Simulation summary

1. Cu8Ag (I4/mmm), (107) surface: DFT-r2SCAN surface formation energy 1.50 J/m²
2. LiAu3Ga (P21/m): DFT-r2SCAN calculated density 13.83 g/cm3, energy relative to the most stable decomposition products 13 meV/atom, atomization energy per atom 3.26 eV/atom, density of states at the Fermi energy 0.24 per eV per atom
3. Mg8Hg3ZnS12 (P1): r2SCANh theoretical lowest direct bandgap 2.97 eV, theoretical band gap including spin-orbit coupling 2.96 eV, calculated density 3.74 g/cm3, energy relative to the most stable decomposition products 34 meV/atom
4. rhombohedral AsCa$_2$I (R$\bar{3}$m, #166): DFT-HSE06 E$_f$ -1.55 eV/atom
5. LiGa3As2Se2 (P-4m2): r2SCAN+rVV10 calculated density 4.79 g/cm3, energy relative to the most stable decomposition products 13 meV/atom, atomization energy per atom 3.51 eV/atom
6. luzonite-type Ga$_{0.75}$Al$_{0.25}$As: DFT-r2SCAN theoretical bandgap energy 1.27 eV; vs expt.: Ga0.75Al0.25As (alloy, F-43m): band gap 1.81 eV (film, 300 K, direct, reflectivity)
7. monoclinic F$_8$Sb$_2$Zn (C2/m, #12), (0 0 1) surface: r2SCAN+rVV10 ionization potential (IP) 6.83 eV
8. hexagonal zirconium gallium carbide Zr$_4$GaC$_3$ (P6$_3$/mmc, #194): DFT-PBEsol volume 14.7 Å³/atom
9. orthorhombic Mn$_2$Fe$_3$Ga$_3$ intermetallic (Pmmm, #47), (1 1 2) surface, slab: large: RPBE E$_{ads}$(H) from RPBE -0.75 eV, RPBE adsorption energy of CH$_3$ 0.49 eV, RPBE adsorption energy difference ΔE_H − ΔE_CH$_3$ -1.24 eV
10. Ca3VN3 (Cmcm): the study of doping limits (r2SCAN, against HSE06's band edges) n-type doping limit below the CBM -0.52 eV, E$_F$ − E$_V$ at the p-type doping limit -0.08 eV
11. vysotskite (palladium sulfide) (P4$_2$/m, #84), point defect $\mathrm{Os_{Pd}}$: the study of a defect (r2SCAN, against HSE06's band edges) energy of formation of the defect with the Fermi energy at the gap centre, in the growth limit that favours it 2.00 eV
12. rhombohedral Al$_2$As$_2$O$_7$Sr (R32, #155): DFT-r2SCAN bulk modulus 72 GPa
13. monoclinic cesium bismuth selenide Cs$_3$Bi$_7$Se$_{12}$ (Cm, #8): r2SCAN+rVV10 shear modulus μ 18 GPa, E-modulus 45 GPa
14. Ag2CdSiTe3S (Cm): r2SCAN+rVV10 shear modulus μ 14 GPa, E-modulus 39 GPa
15. orthorhombic S$_2$Sb$_2$Te (Pnma, #62): G0W0 with spin-orbit coupling theoretical bandgap energy 0.95 eV
16. La4BiTe3 (I4/mmm): DFT-r2SCAN net magnetic moment μ 0.00 μ_B/atom